Simulation summary

Crystal	Space group	System	Functional	Remark	Result
a-InGaZnO4 (cooling rate 3 K/ps)	-	O atom (neighbours Ga at 1.82 Å (which has 4 O), Ga at 1.87 Å (3 O), In at 2.08 Å (5 O); 2.58 Å from the defect) at an O vacancy holding one H (charge -1; as H on metal; the missing O was bonded to 1 In and 2 Ga; nearest metals Ga at 1.6 Å, In at 1.6 Å, Ga at 2.2 Å, In at 3.1 Å and Ga at 3.6 Å)	HSE06 on r2SCAN geometries	such values missed their lab check; a learned potential made the glass; metals trap two of the electrons, and in HSE06 such forms are almost never as stable as charge +1	¹⁷O QCC (C_Q) 5.38 MHz; EFG tensor asymmetry 0.49
Pca2₁ HfO2 with 3.12% Ca on cation sites, compensated by vacancies on 1.56% of O sites	-	(001) film with εxx = εyy = 0% in the film plane, one Hf31CaO63 SQS supercell, homogeneous reversal via space group Pbcm, O atoms traversing the cation planes	HSE06 on r2SCAN+rVV10 geometries	-	theoretical band-gap energy (at the transition state) 4.90 eV
the reaction Si2H6* → 2 SiH3* on Si/Ti-terminated C54-TiSi2(131) (axes a < b < c)	-	-	RPBE//rev-vdW-DF2	not checked against measurements	reaction energy E_rxn, non-interacting separate adsorbates -1.27 eV
amorphous HfO2 with 6.7 OH per nm²	-	reaction Hf(NO3)4 → Hf(NO3)3* + NO3*, 1.19 nm² cell, gas at 10 Pa	transition-state theory on ωB97M-V//r2SCAN+rVV10	r2SCAN+rVV10 missed its lab check on sticking probabilities; a higher saddle may lie on the way; a lower, reacted state exists; one patch of a glass that a learned potential made	activation energy of the reaction from the adsorbed state, from the local Arrhenius slope at 250 °C 0.20 eV; common logarithm of the forward reaction rate coefficient (per second, from the adsorbed state) at 250 °C 11.8; common logarithm of the rate coefficient for the reverse process (per second) at 250 °C 8.2; log10 of the one-way (forward) rate per site in s⁻¹ at 250 °C, with no reverse reaction 4.0
the gas-phase reaction Ru(chd)(CO)2 + Si(OH)3(Si(OH)3) → Ru(Si(OH)3)2(chd)(CO)2	-	second reactant: a molecular model of an oxygen vacancy, which is an Si-Si bond; surface modeled: silica; chd: 1,3-cyclohexadiene	transition-state theory with Eckart tunneling on PBE0-D3(BJ)//ωB97X-D3(BJ)	not checked against measurements; overstated, as the saddle lies below the reactants	base-10 logarithm of the limiting high-pressure rate constant k∞ in cm³ molecule⁻¹ s⁻¹ at 100 °C -15.0; base-10 logarithm of the limiting high-pressure rate constant k∞ in cm³ molecule⁻¹ s⁻¹ at 200 °C -15.5; base-10 logarithm of the limiting high-pressure rate constant k∞ in cm³ molecule⁻¹ s⁻¹ at 300 °C -15.7; base-10 logarithm of the limiting high-pressure rate constant k∞ in cm³ molecule⁻¹ s⁻¹ at 400 °C -15.9
gas-phase dissociation GaH2Me⁺ → GaH2 + CH3⁺	-	-	ωB97M-V//ωB97X-D3(BJ)	not checked against measurements	dissociation energy at 0 K 3.64 eV
Hf(MeCp)2Me(OMe) adsorbed on α-cristobalite SiO2(101) with 2.4 OSiMe3 and 2.4 OH per nm²	-	intact molecule, surface coverage 0.61 nm^-2	rev-vdW-DF2//r2SCAN+rVV10	not checked against measurements; one of several forms of this termination	adsorption energy (negative if bound) -0.65 eV
gas-phase reaction ZrH4 + H2O → ZrH3(OH) + H2	-	-	PBE0-D3(BJ)	-	transition-state imaginary wavenumber (magnitude) 1008 cm⁻¹; RTS(O-H) for bond breaking 1.160 Å; RTS(Zr-H) for bond breaking 1.983 Å; R(H-H) at the transition state, bond formation 1.115 Å; length of the incipient Zr-O bond at the first-order saddle point 2.152 Å
a C dangling bond (backed by three Si) with added Cl near the interface of SiO2 on the polar faces of 4H-SiC	-	0.9 Å into the 4H-SiC from interface 2, the C face, (000-1), of 4H-SiC against SiO2	r2SCAN meta-GGA	one site in one model; shallow levels aren't counted; a lower structure may be missing	stable charge state q for all Fermi levels in the 4H-SiC gap 0.00 e
gas-phase dissociative ionization e⁻ + SiF2(NMe2) → SiF(NMe2) + F⁺ + 2 e⁻	-	-	B2GP-PLYP-D3(BJ)//ωB97X-D3(BJ)	not checked against measurements	thermochemical threshold at 0 K 21.85 eV
CH2CCCH2CHC(a) → CH2CCCHCHC(a) + H(a) on the Ir(211) facet	-	-	harmonic transition-state theory on rev-vdW-DF2	this method missed its lab check on barriers	log10 k_fwd (s⁻¹) at 200 °C 3.4; log10 k_fwd (s⁻¹) at 300 °C 5.2; log10 k_fwd (s⁻¹) at 400 °C 6.5; base-10 logarithm of the per-site reverse rate constant in s⁻¹ at 300 °C and unit coverages 1.1
aqueous-phase reaction C3H4N2 = C3H3N2⁻ + H⁺	-	ligand, in any protonation state: pyrazole	ωB97M-V/C-PCM//B3LYP-D4 with no outer waters and a literature proton hydration energy	the same calculation in ωB97M-V/SMD missed its lab check	pK_a at 25 °C 18.6
a-In–Ga–Zn–O with cation ratio In:Ga:Zn = 3:1:2	-	O atom (bonded to 2 In and 2 Zn; 2.90 Å from the defect) at interstitial H (charge -1; as a hydroxyl; nearest metals Zn at 2.3 Å, Zn at 2.5 Å, In at 2.6 Å, In at 2.6 Å and In at 2.9 Å)	r2SCAN meta-GGA	such values missed their lab check; a learned potential made the glass; it may ionize in a larger cell; metals trap two of the electrons, and in HSE06 such forms are almost never as stable as charge +1	¹⁷O QCC (C_Q) -2.06 MHz; EFG tensor asymmetry 0.06
Si(100)-(2×1) passivated with one I per dimer atom (two per dimer)	-	etch step (*Si)2(*SiI)SiI + I(g) → (*Si)2SiI2 + *SiI• (I• breaking the Si-Si dimer bond), 1.18 nm² slab cell	HSE06-D3(BJ)//r2SCAN+rVV10	this method missed its lab check on barriers; a higher saddle may lie on the way; a ligand bridges two atoms, which the equation doesn't show; includes the strain of a crowded layer; its electronic state is in doubt; semilocal DFT tends to lower or remove radicals' barriers; the saddle may be that of another motion	barrier height for the reverse reaction -0.03 eV
monoclinic ZrO2	-	substitutional vanadium impurity at the Zr site	r2SCAN meta-GGA	-	unpaired-spin count for q = +1 0.0; unpaired-spin count for q = 0 1; unpaired-spin count for q = -1 2; unpaired-spin count for q = -2 3; local magnetic moment on the V atom in charge state 0, within its PAW sphere 1.02 μB; local magnetic moment on the V atom in charge state -1, within its PAW sphere 1.83 μB
AlN	P63mc	wurtzite structure, in tension along [2-1-13], other stresses relaxed	r2SCAN meta-GGA	-	true stress at 15% elongation 38.3 GPa; true stress at 17.5% elongation 42.2 GPa; true stress at 20% elongation 45.2 GPa; true stress at 22.5% elongation 47.2 GPa; true stress at 24.2% elongation 47.4 GPa; true stress at 25% elongation 47.3 GPa